Computed values

Task: estimate the PBEsol on HSE06 geometries result for an interstitial C atom in diamond-cubic germanium (at the measured lattice, charge +1, spin 1/2, about C2v symmetry, nucleus: Ge with 4 Ge at 2.44 to 2.45 Å, 7.31 Å from the atom with the most spin, mean of 4 alike) (remark: the isotropic part lacks core polarization).
Answer: a_iso(⁷³Ge) -1.57 MHz and anisotropic ⁷³Ge hyperfine coupling constant b (A∥ = a + 2b) -0.31 MHz

Task: estimate the r²SCAN on HSE06 geometries result for the complex formed by Ge-site As and Ge-site As in tetragonal germanium dioxide (charge +1, spin 1/2, about C2v symmetry, nucleus: Ge with 6 O at 1.86 to 1.91 Å, 3.44 Å from the atom with the most spin, mean of 2 alike) (remark: this charge is never the stable one; the isotropic part lacks core polarization).
Answer: a_iso(⁷³Ge) -21.8 MHz and anisotropic ⁷³Ge hyperfine coupling constant b (A∥ = a + 2b) -0.27 MHz